Calculated properties

HgCd5SSe5 (R3, #146) | PET-MAD-S 1.6 (machine-learned potential) | lowest optical phonon frequency at Γ (imaginary shown as negative) 28.02 cm^-1